When GaAl2AsSb2 in Imm2 (at 4.5 GPa) is calculated with HSE06@PBE, the calculated E_g (direct) is 1.457 eV. We ran PBE on Zn5C2Te in P-62m, hexagonal (biaxial ε_∥ = -3%, (0001) plane) and found that its energy difference ΔE with respect to the unstrained lattice is 15.23 meV atom⁻¹ and its mean biaxial stress (tension positive) is -4.963 GPa. When α-LiAlO2 in R-3m (+1.5% biaxial strain in the (0001) plane) is calculated with HSE06@PBE, the calculated E_g (direct) is 8.011 eV. We ran PBEsol on Sc5In2N7 in C2/m (-2.25% biaxial strain in the (001) plane) and found that its energy difference ΔE with respect to the unstrained lattice is 17.26 meV atom⁻¹ and its mean biaxial stress (tension positive) is -10.68 GPa. When SnSSe in P2/m (+2% uniaxial strain along [001]) is calculated with MACE-MPA-0+D3(BJ) (machine-learned potential), the volume is 24 Å3/atom. We ran r2SCAN on YN (yttrium nitride) in P-6m2, hexagonal (remark: doubtful: it includes the strain energy of another functional's geometry) and found that its E_f is -1.5 eV/atom. In the lab, YN (cubic, Fm-3m) shows a formation enthalpy of -299.2 kJ/mol (298 K). When Al3As2Sb in Imm2, orthorhombic is calculated with PBE, the E_f is -0.4 eV/atom. When MoSTe in R3m (+3.6% biaxial strain in the (0001) plane) is calculated with PBE+D3(BJ), the energy difference ΔE with respect to the unstrained lattice is 31.29 meV atom⁻¹ and the mean biaxial stress (tension positive) is 6.687 GPa. When Ga2BAs3 in Imm2, orthorhombic (biaxial ε_∥ = -3%, (010) plane) is calculated with MACE-MPA-0 (machine-learned potential), the lowest optical phonon frequency at Γ (imaginary shown as negative) is 77.99 cm-1. When SnGe2SiO8 in Pmmn, orthorhombic is calculated with MACE-MPA-0 (machine-learned potential), the bulk elastic modulus is 211 GPa. We ran SevenNet-0 (machine-learned potential) on NiSb2O6 (nickel antimonate) in P-31m, trigonal (cell parameters taken from NiAs2O6) and found that its elastic constant C44 is 72.52 GPa, its Poisson's ratio (Voigt–Reuss–Hill average) is 0.382, its polycrystalline longitudinal sound velocity is 7.265 km/s, its transverse sound velocity v_t of the polycrystalline aggregate is 3.174 km/s and its Debye temperature from elastic constants is 491.4 K. We ran WC on LiC in P63/mmc (remark: doubtful) and found that its N(E) within ~0.2 eV of E_F is 0.440 states/eV per atom.